Computed values

compound; space group; method; bulk modulus [GPa]
Cd2Zn4SeTe5; P3m1; GGA-PBEsol; 48
ordered Ga0.2Al0.8As0.4P0.6; I-4m2; r²SCAN; 85
Ca2La2Ru; P4/mmm; GGA-PBEsol; 38
Ba4Hf3PbO12; P4/mmm; GGA-PBEsol; 156
La2RuPd; Amm2; PET-OMat-S (machine-learned potential); 62
K3Na3O2S; Cm; GGA-PBEsol; 21
Ta2PtAl3; R-3m; GGA-PBEsol; 192
YSeCl; F-43m; SevenNet-0+D3(BJ) (machine-learned potential); 76